DFT results

PET-OMAD-S+D3(BJ) (machine-learned potential) gives monoclinic GaInSSe [Cm, no. 8] (remark: without LO-TO splitting) a highest zone-center phonon frequency of 335 cm⁻¹.